DFT results

According to DFT (r2SCAN), the (10-1) surface of BaSi7N10 (Pc) (ending in half a plane of Si over N, from the bulk band edges) has an electron affinity of 2.06 eV.

At the r2SCAN with HSE06 band edges level, F on the O site (F$_{\mathrm{O}}$) in tin(II) oxysulfate (P$\bar{4}$2$_1$c) (site 8e at 0.15 0.32 0.44) shows a (+/-) defect level above the top of the valence band of 1.68 eV and a (+/-) defect level below the bottom of the conduction band of 2.91 eV.